## MgPbS2 in P-4m2
GGA-PBEsol results
volume: 28.1 Å³/atom

## ordered Hf0.5Ti0.5N in Pmmn
PET-OMat-S (machine-learned potential) results
volume: 10.7 Å³/atom

## ordered Ta0.375Nb0.625N in Pm, 4 GPa
GGA-PBE results
density of states within about 0.4 eV of the Fermi level: 0.194 states/eV per atom

## Ba2SrTi3O9 in Amm2, -0.5% isotropic strain within the (001) plane
GGA-PBE results
calculated band gap: 1.97 eV

## spinel Y2CdS4 in Fd-3m
vdW-DF-cx results
hole mass (harmonic mean over directions): 0.505 m_e

## Ca2AlTaO6 in I4/m
DFT-LDA results
calculated band gap: 4.01 eV

## LiBSiSe4 in I-4
DFT-LDA results
hole mass (harmonic mean over directions): 0.539 m_e

## ordered Mg0.75Zn0.25S in C2/m
r2SCAN meta-GGA results
lattice constant a: 12.10 Å
lattice constant b: 3.650 Å
lattice constant c: 6.327 Å
density: 3.217 g/cm³
mean distance to the nearest neighbour: 2.566 Å
β of the conventional cell: 99.92 °

## baddeleyite-type TiO2 in P21/c, +1% isotropic strain within the (100) plane
HSE06 hybrid DFT results
calculated band gap: 3.63 eV
lab value: unstrained TiO2 (anatase, I41/amd): band gap 3.23 eV

## LiBr in Fm-3m, cell parameters taken from LiCl
GGA-PBEsol results
static dielectric constant: 7.5
lab value: unstrained LiBr (NaCl type, Fm-3m): static permittivity 13.2 (infrared reflectivity oscillator fit)

## SiO2 in P6322, -1.2% biaxial strain in the (10-10) plane
SevenNet-0+D3(BJ) (machine-learned potential) results
energy relative to the unstrained cell: -1.379 meV/atom
mean in-plane stress, positive in tension: 0.245 GPa

## LaFeS3 in R3m, 4.5 GPa
BLYP results
magnetic moment: 0.00 μB/atom